Simulation summary

wurtzite GaP (P63mc), +0.75% biaxial strain in the (10-10) plane / optB88-vdW / strain energy E$_s$ 1.126 meV atom⁻¹ / average in-plane stress (tensile positive) 1.275 GPa
TaNb$_3$Au$_6$ (Amm2, No. 38) / DFT-r2SCAN / density ρ 15.64 g/cc / average nearest-neighbor distance 2.877 angstrom / length of lattice vector a 4.108 angstrom / b 4.110 angstrom / unit-cell parameter c 20.65 angstrom / mean bond length at the Nb site for 12-fold coordination 2.898 angstrom